HSE run on V4CdO10 (Amm2), -0.75% uniaxial strain along [001] finished: highest spin magnetic moment among all atomic sites = 0.776 Bohr magnetons
r²SCAN run on Ta5Fe4Cu (P4/mmm, No. 123) (remark: doubtful: it includes the strain energy of another functional's geometry) finished: E_f = 0.02 eV per atom